First-principles data

AlInN2 in Pmc21 by HSE06 -> calculated min. direct gap 2.515 eV [expt.: Al0.5In0.5N (alloy, wurtzite, P63mc): optical gap = 2.56 eV (film, sputtered on sapphire, degenerate n-type 10^20-10^21 cm-3, Burstein-Moss shifted)]
zincblende AlP, +3% shear strain between [110] and [001] by TM -> calculated min. direct gap 3.432 eV [expt.: unstrained AlP (F-43m): smallest direct gap = 3.6 eV (298 K, at zone centre)]
CaSnAs2 in I-42d by DSH -> calculated min. direct gap 1.554 eV
AlNaCs<sub>2</sub>F<sub>6</sub> in No. 225 by vdW-DF-cx -> calculated min. direct gap 7.246 eV
Hg<sub>2</sub>Cd<sub>3</sub>MgTe<sub>6</sub> in No. 156 by r2SCAN+D4 -> calculated min. direct gap 0.469 eV
TlAg<sub>2</sub>PO<sub>4</sub> in No. 121 by HLE16 -> calculated min. direct gap 3.881 eV
NaAgC2 in P4/mmm by HSE06 -> calculated min. direct gap 2.840 eV
MgCaCs<sub>2</sub>I<sub>2</sub>Br<sub>4</sub> in No. 139 by r2SCAN -> calculated min. direct gap 4.271 eV
ordered CdPbSe<sub>0.5</sub>Te<sub>1.5</sub> in No. 156, on the lattice of Cd2Hg2SeTe3 by sX-LDA -> calculated min. direct gap 1.736 eV
ZnSrOTe in No. 186, -0.75% biaxial strain in the (10-10) plane by HSE06 -> calculated min. direct gap 2.928 eV
Hf<sub>2</sub>N<sub>2</sub>Se in No. 164 by PBEsol -> calculated min. direct gap 1.765 eV
B<sub>3</sub>N<sub>2</sub>P in No. 119, at 9 GPa by r2SCAN -> calculated min. direct gap 1.918 eV